## VNiB [Pnma]
r²SCAN results
magnetization M: 0.00 μB per atom

## Mg2MnTiO6 [R3]
GGA-PBE results
magnetization M: 0.30 μB per atom

## RbSrNb2O6 [P4/mmm]
constrained RPA (on r2SCAN's bands without spin) results
on-site exchange interaction J of the frontier d bands in the constrained random-phase approximation: 0.31 eV
correlation strength U/W of the frontier d bands from constrained RPA: 0.88
cRPA Hubbard U for the frontier d bands: 3.3 eV

## LiGaF4 [C2221]
r²SCAN results
E_f: -2.98 eV per atom

## LaSmAl [Pnma]
r²SCAN results
E_f: -0.31 eV per atom

## Cs2LiYF6 [Fm-3m]
HSE results
magnetization M: 0.00 μB per atom

## Ag3TeBr [R32]
r2SCAN+rVV10 results
crystallographic density Dx: 6.56 g/cm³
cohesive energy Ec: 2.84 eV per atom

## Be11SiB2C4 [P-4m2]
diffusion Monte Carlo on cohesion (with LDA's fixed nodes) results
E_coh (DMC): 4.81 eV per atom